Computed values

1. amorphous Ta2O5 with 4.7 OH/nm² after O-H* + Mo(C6H6)2 → O-Mo(C6H6)(C6H6·H)*, H2 adsorbed, supercell area 1.27 nm², p_gas = 10 Pa: transition-state theory on ωB97M-V//r²SCAN+rVV10 (remark: not checked against measurements; one patch of a glass that a learned potential made; the slab has a lower form) log10 of the equilibrium fractional coverage by the intact molecule at 250 °C, ignoring reactions -7.3
2. clean TiN(100), bis(ethylcyclopentadienyl)ruthenium adsorbed on a full inhibitor layer of butanoic acid (bound by nPrCOOH → C4H7O2* + ½ H2; 5.6 per nm²), supercell area 1.78 nm², p_gas = 10 Pa: transition-state theory on r²SCAN+rVV10 (remark: not checked against measurements; with estimated vibrations) log10 of the equilibrium fractional coverage by the intact molecule at 250 °C, ignoring reactions -9.2
3. bare Pt(111), tricarbonyl(trimethylenemethane)ruthenium adsorbed on a full inhibitor layer of pyridine (bound by pyridine → C5H4N* + ½ H2; 4.2 per nm²), less one molecule per cell,, 1.67 nm² cell, gas at 10 Pa: transition-state theory on r²SCAN+rVV10 (remark: not checked against measurements; it binds more strongly between the inhibitors; with estimated vibrations) log10 of the equilibrium fractional coverage by the intact molecule at 250 °C, ignoring reactions -8.6
4. methyl-functionalized amorphous SiO2 (model of SiOCH) with 2.8 Si-CH3/nm² and 1.4 OH/nm², trihydrido(trimethylamine)aluminium adsorbed on a full inhibitor layer of (dimethylamino)trimethylsilane (bound by SiMe3(NMe2) + H* → SiC3H9* + C2H7N; 0.7 per nm²), supercell area 1.45 nm², p_gas = 10 Pa: transition-state theory on r²SCAN+rVV10 (remark: not checked against measurements; one patch of a glass that a learned potential made; the slab may have a lower form; with estimated vibrations) log10 of the equilibrium fractional coverage by the intact molecule at 250 °C, ignoring reactions -8.0